formula & symmetry & case & functional & remark & maximum host-atom displacement [Å] \\
\hline
Si$_4$C$_3$Ge & Amm2, orthorhombic & neutral copper interstitial defect (Cu$_{i}$), supercell size: 32 atoms & r2SCAN & - & 0.901 \\
ordered Sn$_{0.5}$Ge$_{0.5}$S$_{0.5}$Se$_{1.5}$ & P3m1, trigonal & neutral sulfur interstitial (S$_{i}$), supercell size: 24 atoms & PBE+D3(BJ) & - & 0.782 \\
CuGeAs & F$\bar{4}$3m, cubic & neutral nitrogen interstitial defect (N$_{i}$), supercell size: 24 atoms & LDA & - & 0.483 \\
β-Ge3N4 & P63/m & neutral H interstitial, 28-atom cell & PBEsol & - & 0.204 \\
Mo$_2$GaC MAX phase & P6$_3$/mmc, hexagonal & neutral nitrogen interstitial defect (N$_{i}$), supercell size: 32 atoms & PBEsol & - & 0.196 \\
ordered W$_{0.5}$Mo$_{0.5}$S$_{0.75}$Se$_{1.25}$ & Pm, monoclinic & neutral copper interstitial defect (Cu$_{i}$), supercell size: 24 atoms & PBE+D3(BJ) & - & 0.170 \\
ordered Sc$_{0.25}$In$_{0.5}$Ga$_{0.25}$N & P3m1, trigonal & neutral hydrogen interstitial defect (H$_{i}$), supercell size: 32 atoms & PBEsol & - & 0.243 \\
Sc$_2$PbSnO$_6$ & R3, rhombohedral & neutral hydrogen interstitial defect (H$_{i}$), supercell size: 30 atoms & PBEsol & - & 0.540 \\
cubic dimagnesium germanide & - & neutral boron interstitial defect (B$_{i}$), supercell size: 24 atoms & PBEsol & - & 0.106 \\
simple cubic germanium & - & neutral boron interstitial defect (B$_{i}$), supercell size: 32 atoms & r2SCAN & - & 0.079 \\
ordered Si$_{0.5}$Ge$_{0.5}$ & Pm, monoclinic & neutral hydrogen interstitial defect (H$_{i}$), supercell size: 32 atoms & PBEsol & - & 0.521 \\
AgCd$_2$CCl & Pm, monoclinic & neutral chlorine interstitial (Cl$_{i}$), supercell size: 30 atoms & PBE & - & 0.853 \\
potassium metaniobate (KNbO$_3$) & Pm, monoclinic & neutral hydrogen interstitial defect (H$_{i}$), supercell size: 30 atoms & PBEsol & doubtful: a reported test of magnetic order or of stability may not show what is said of it & 0.161 \\
NbW2C2N & P3m1 & neutral N interstitial, 24-atom cell & LDA & - & 0.494 \\
B1 hafnium(III) nitride & - & neutral hydrogen interstitial defect (H$_{i}$), supercell size: 32 atoms & PBEsol & - & 0.129 \\
nickel monoboride (NiB) & Cmcm, orthorhombic & neutral boron vacancy defect (v$_{B}$), supercell size: 24 atoms & PBEsol & - & 0.090 \\